Calculated properties

Crystal, Symmetry, Case, Method, Remark, Result
"OH-terminated α-cristobalite SiO2(101), 4.9 single SiOH/nm²", -, "reaction O-H* + YCp3 → O-Y(C5H5)2* + CpH (first ligand exchange), 1.63 nm² cell", r2SCAN+rVV10, this method missed its lab check on barriers, ΔE‡ (from the adsorbed state) 0.67 eV; E_TS relative to separated reactants -0.81 eV; reverse reaction barrier relative to the adsorbed product state 0.62 eV; overall energy barrier including desorption (largest rise from any state to a later one) 0.78 eV
single Cu adatom on Cu(111) at an S coverage of 0.25 ML, -, -, r2SCAN+rVV10, not checked against measurements; the added element's arrangement is assumed, hopping barrier along the easiest diffusion direction 0.497 eV
cubic ZnSe, "F-43m, cubic", "ISF lying in the (111) plane, under 3% compressive strain along the plane's normal, counting the work against that constant stress", LDA on r2SCAN geometries, not checked against measurements, fault energy per unit area 33.3 mJ/m²
trigonal Pt2Al3, "P-3m1, trigonal", "platinum-on-aluminum antisite, site of multiplicity 2 and symmetry 3m.", RPBE + dilute-defect thermodynamics, not checked against measurements, "effective defect formation energy E_f,eff from the local Arrhenius slope of concentration at 300 °C, stoichiometric compound 2.43 eV; Arrhenius formation energy at 300 °C in Al-rich material (0.2 at.% excess Al) 4.04 eV; Arrhenius formation energy at 300 °C in Pt-rich material (0.2 at.% excess Pt) 0.14 eV"
amorphous Al2O3 with 7.2 OH per 100 Å² of surface, -, "reaction O-H* + WCl5 → O-WCl4* + HCl at a full inhibitor layer of acetylacetone (enol) (bound by Hacac + OH* → C5H7O2* + H2O; 3.6 per nm²), 1.11 nm² cell", rev-vdW-DF2//r2SCAN+rVV10, "not checked against measurements; a surface atom is drawn up, over an unknown barrier; an unconfirmed saddle; one patch of a glass that a learned potential made; the slab has a lower form", "E_TS relative to the separated reactants 1.04 eV; barrier height measured from the adsorbed state 1.70 eV; change in transition-state energy due to the inhibitor (inhibited − uninhibited, most favorable site on each) 2.24 eV"
CH2C adsorbed on Rh(111), -, -, rev-vdW-DF2, -, total net Bader charge summed over the adsorbate atoms -0.29 e; work function change upon adsorption at one adsorbate per 1.01 nm² -0.30 eV; wavenumber of the stiffest harmonic adsorbate mode 3081 cm^-1
the first transition state in the aqueous cleavage of the Si-F bond of Si(OSiH3)2(OH)-F (a cluster model of fluorinated SiO2) by OH⁻, -, "3 further explicit waters, etchant at 1 mol/L, associative path; at this point: Si-O forms and 2 H transfers", ωB97M-V/SMD//B3LYP-D4, -, Si-F WBO (bond to leaving group) 0.54; IAO partial charge of the central Si 1.93 e; IAO charge on the leaving F -0.62 e; Si-O Wiberg bond order (forming bond) 0.22
Cu substituting for Al at the Σ3 (111)[1-10] symmetric tilt grain boundary in CsCl-type RuAl, -, one solute atom per 0.62 nm², PBEsol, not checked against measurements, "E_seg at the most stable segregation site, relative to a substitutional site in bulk RuAl (negative if bound) -0.53 eV"
gas-phase dissociation NEt → C2H5 + N, -, parent molecule: ethylnitrene, B2GP-PLYP-D3(BJ)//ωB97X-D3(BJ), not checked against measurements, energy required to break the bond at T = 0 K 3.03 eV
HfZrO4, P21, "W on Hf's site, an ordered alloy", DD-RSH-CAM, "spin-orbit coupling matters here, and is left out; less sure for a partly filled d or f shell", transition level (3-/-) above E_v 5.80 eV; transition level (3-/-) below E_c 0.94 eV; transition level (4-/3-) above E_v 5.92 eV; transition level (4-/3-) below E_c 0.83 eV
diamond cubic Si, Fd-3m, "C on Si's site next to interstitial N, charge 0, C1 symmetry, local vibrational mode: the 5th highest of 5", r2SCAN, -, harmonic vibrational frequency shift on substituting ¹³C for the defect's ¹²C -17.3 cm^-1; change in harmonic wavenumber when one silicon-28 atom 2.00 Å from the defect's carbon is replaced by silicon-30 -2.4 cm^-1
tetragonal (P42/nmc) ZrO2 with La on 6.25% of the cation sites and compensating vacancies on 1.56% of the O sites, -, "clamped to the polar phase's (111) plane at -3% biaxial strain, in its own lowest orientation, one quasi-random Zr30La2O63 cell", r2SCAN, "the same calculation in r2SCAN+rVV10 missed its lab check; the tetragonal cell is distorted, and is tetragonal only on average; functionals disagree widely", "ε_r^S (static, mean) 34.8; static ε_zz at fixed strain, z along the film normal and the fourfold axis at about 55° to z 38.8; minimum principal static dielectric constant (clamped, constant strain) 18.3; intermediate principal clamped static permittivity ε^S 34.2; highest principal static relative permittivity at constant strain 51.9"
gas-phase dissociative ionization e⁻ + ZnEt(NMe2) → Zn(NMe2) + C2H5⁺ + 2 e⁻, -, -, CCSD(T)//ωB97X-D3(BJ), not checked against measurements, thermochemical reaction threshold ΔE(0 K) 11.20 eV
ZrO2 in the polar orthorhombic Pca2_1 structure doped with Sn at 3.12% of cation sites and containing uncompensated O vacancies at 3.12% of O sites, -, "stress-free, one quasi-random Zr31SnO62 cell", LDA, not checked against measurements, "VRH bulk modulus 204 GPa; Hill average of the shear modulus, μ_H 101 GPa"
amorphous InGaZnO4 cooled from the melt at 270 K/ps, -, "Ga atom (bonded to 4 O at 1.81 to 1.91 Å) (the lower in coupling of 2 such), defect-free, quenched sample 6", HSE06 on r2SCAN geometries, such values missed their lab check; a learned potential made the glass, ⁷¹Ga quadrupole coupling constant (C_Q) 13.1 MHz
the aqueous oxidation of the Ge-Sn bond of GeH2(OH)-SnH3 (a cluster model of GeSn) by peracetic acid, -, "3 further explicit waters, etchant at 1 mol/L, one-step oxidation", ωB97M-V/SMD//B3LYP-D4, this method missed its lab check, Gibbs free energy of the reactant complex relative to the separated reactants at 25 °C 15.4 kJ/mol; Gibbs free energy change from the separated reactants to the product complex at 25 °C -372.2 kJ/mol
zinc-blende CdS, -, copper dopant on a cadmium site, HSE06, a further charge may be stable; this method missed its lab check, maximum stable charge state 0.00 e; lowest stable charge state q -1 e
gaseous TeF3, -, name: tellurium trifluoride, PBE0-D3(BJ)//ωB97X-D3(BJ), this method's mean absolute error is over its lab check's limit, electron affinity (adiabatic) 2.92 eV
gaseous AlH2(NiPr2), -, name: (diisopropylamido)dihydridoaluminium, B2GP-PLYP-D3(BJ)//ωB97X-D3(BJ), not checked against measurements; the ion is at best metastable, electron affinity (adiabatic) -0.12 eV; VDE (anion) 0.58 eV
dissociation of adsorbed AlHF into adsorbed AlH and F on the Al/Ir-terminated IrAl(110) surface, -, -, harmonic transition-state theory on optB88-vdW//rev-vdW-DF2, the same calculation in rev-vdW-DF2 missed its lab check on barriers, base-10 logarithm of the per-site reverse rate constant in s⁻¹ at 300 °C and unit coverages 11.8
gas-phase dissociation Te(NH2)(NEtMe) → Te(NH2) + NEtMe, -, -, PBE0-D3(BJ)//ωB97X-D3(BJ), not checked against measurements, energy required to break the bond at T = 0 K 1.74 eV
V2CAs, P63/mmc, r2SCAN structure, r2SCAN, -, Fermi velocity averaged over the Fermi surface 3.92 ×10⁵ m/s
tetragonal Ca5Hg3, "I4/mcm, tetragonal", r2SCAN structure, PBEsol + Boltzmann transport with a constant mean free path, not checked against measurements, "transverse ordinary magnetoresistance Δρ/ρ_0 (three-axis mean, B × mean free path = 100 T·nm) 8.3 %; transverse ordinary magnetoresistance Δρ/ρ_0 (three-axis mean, B × mean free path = 1000 T·nm) 120 %; longitudinal Lorentz-force magnetoresistance Δρ/ρ_0 (three-axis mean, B × mean free path = 100 T nm) 3.9 %; longitudinal Lorentz-force magnetoresistance Δρ/ρ_0 (three-axis mean, B × mean free path = 1000 T nm) 39 %"
Al(111)/wz-ZnO(0001)/Al(111) heterostructure under short-circuit conditions, -, "8 cation planes thick, fcc Al strained to fit the film, single domain, planes counted from the interface that the polarization points away from", r2SCAN+rVV10, not checked against measurements; an electrode reconstructed; an interface reacted, cation–anion polar displacement along the film normal in cation plane 1 2.92 Å; cation–anion polar displacement along the film normal in cation plane 2 0.63 Å; cation–anion polar displacement along the film normal in cation plane 3 0.63 Å; cation–anion polar displacement along the film normal in cation plane 4 0.63 Å; cation–anion polar displacement along the film normal in cation plane 5 0.63 Å; cation–anion polar displacement along the film normal in cation plane 6 0.62 Å